{"compound": "Na interstitial in a-SiO2", "system": "total charge +1, EF halfway between the band edges, sample mean over cells with the metal at each cell's lowest-energy site", "method": "DFT (r2SCAN)", "remark": "not checked against measurements; a learned potential made the glass", "incorporation energy with respect to bulk Na [eV]": -1.80, "solution energy (atomic Na reference) [eV]": -2.88}
{"compound": "Al interstitial in amorphous SiBCN with an H content of 8%", "system": "total charge +3, EF halfway between the band edges, sample mean over cells with the metal at each cell's lowest-energy site", "method": "PBEsol on r2SCAN geometries", "remark": "not checked against measurements; the glass is a bond-switching model; the guest binds to a flaw of the glass in some cells; the glass settled further in some cells; this method may prefer other sites", "incorporation energy with respect to bulk Al [eV]": 0.45, "solution energy (atomic Al reference) [eV]": -3.36}
{"compound": "orthorhombic TiSi2", "space_group": "Cmcm, #63", "system": "fluorine interstitial defect, F at its most stable position, relative to F2 gas", "method": "r2SCAN+rVV10 on rescaled r2SCAN geometries", "remark": "not checked against measurements", "energy of solution ΔE_sol (ZPE not included) [eV]": 0.31, "dissolution energy with r2SCAN zero-point correction [eV]": 0.35}
{"compound": "trigonal W2C", "space_group": "P-31m, #162", "system": "silver interstitial defect", "method": "DFT (r2SCAN)", "remark": "not checked against measurements", "E_sol(Ag) vs. bulk Ag [eV]": 6.11}